Compound & Space group & Method & Result \\
\hline
Sr3Ta2SnO9 & P4/mmm & MACE-MPA-0 (machine-learned potential) & volume 14 Å³/atom \\
TaMo3 & Cmmm & SevenNet-l3i5 (machine-learned potential) & E_form -0.1 eV per atom \\